First-principles data

| Formula | Space group | System | Functional | Remark | Result |
|---|---|---|---|---|---|
| GaAs | F-43m | interstitial H at the Ga core of the perfect 60° dislocation, Burgers vector 1/2⟨110⟩, line along ⟨110⟩, glide plane (111), core structure: glide set, with a 5/7 ring and a single period, one defect per 16.0 Å of line | dielectric-dependent r²SCAN hybrid on r²SCAN geometries | the same calculation in r2SCAN missed its lab check in Si; includes the potential of a charged line, which depends on the cell | binding energy to the dislocation (positive = attractive) for a mid-gap Fermi level, charge state -1 at the core and +1 in the bulk 1.31 eV |
| SiC | #186 | B on Si's site at the Si core of the basal 90° Shockley partial, 4H polytype, Burgers vector 1/3⟨1-100⟩, line along ⟨11-20⟩, glide plane (0001), core structure: glide set, with the single-period reconstruction, one defect per 12.3 Å of line | DFT (r2SCAN) | this method missed its lab check in Si | binding energy to the dislocation (positive = attractive) for a mid-gap Fermi level, charge state 0 at the core and -1 in the bulk 1.17 eV; segregation energy to the dislocation for charge state 0, sign chosen so that positive means attraction 2.35 eV; segregation energy to the dislocation for charge state -1, sign chosen so that positive means attraction 0.91 eV |
| GaN | #186 | interstitial Ni at the threading edge (a-type) dislocation, Burgers vector 1/3⟨11-20⟩, line along [0001], glide plane (1-100), core structure: 5/7 ring, one defect per 10.4 Å of line | DFT (r2SCAN) | this method missed its lab check in Si; an electronic state is unsure | dislocation binding energy for a Fermi level 1.14 eV above the valence band maximum, positive if attractive 4.14 eV; dislocation binding energy for a Fermi level 1.99 eV above the valence band maximum, positive if attractive 4.50 eV |